{"formula": "cubic Ru₂Lu₂O₇", "sg": "Fd3̄m", "xc": "hybrid DFT (HSE06)", "computed smallest direct gap [eV]": 1.77}
{"formula": "monoclinic PtCuCl₄", "sg": "C2/c", "xc": "hybrid DFT (HSE06)", "computed smallest direct gap [eV]": 1.65}